First-principles data

Al2Cl3F3 (Fmmm, orthorhombic) by GGA-PBEsol -> formation energy -2.36 eV/atom
Ge3SnSi2N8 (Pm, monoclinic) by MACE-MPA-0 (machine-learned potential) -> formation energy -0.35 eV/atom
Ni2PdPtGe4 (Pm, monoclinic) by MACE-MPA-0 (machine-learned potential) -> formation energy -0.39 eV/atom
PtPdS4 (P2/m) by GGA-PBE (remark: doubtful: it includes the strain energy of another functional's geometry) -> formation energy -0.31 eV/atom
Sn3TiS4Te3Se (Cm, monoclinic) by PBE+rVV10L (remark: doubtful: it includes the strain energy of another functional's geometry) -> formation energy -0.48 eV/atom
NiPdGeSi (Pmn2_1, orthorhombic) by GGA-PBEsol -> formation energy -0.48 eV/atom
AgInSe2 (AISe) (P4/nmm, tetragonal) by MACE-MPA-0 (machine-learned potential) -> formation energy -0.31 eV/atom [experiment: AgInSe2 (I-42d): formation enthalpy = -241.8 kJ/mol]
C54 titanium digermanide by DFT-LDA -> formation energy -0.53 eV/atom
CsInO2 (P63/mmc) by LAK (remark: doubtful: it includes the strain energy of another functional's geometry) -> formation energy -1.74 eV/atom
gamma-tin difluoride by DFT-LDA (remark: doubtful: it includes the strain energy of another functional's geometry) -> formation energy -2.40 eV/atom [experiment: SnF2 (C2/c): formation enthalpy = -2.24 eV/atom (298.15 K)]
PbSi5Ge6 (Cm) by rSCAN (remark: doubtful: it includes the strain energy of another functional's geometry) -> formation energy 0.10 eV/atom
TiN (titanium(III) nitride) by GGA-PBEsol (remark: doubtful: it includes the strain energy of another functional's geometry) -> formation energy -1.96 eV/atom [experiment: formation enthalpy = -336.4 kJ/mol, or -1.743 eV/atom (cubic, 298 K)]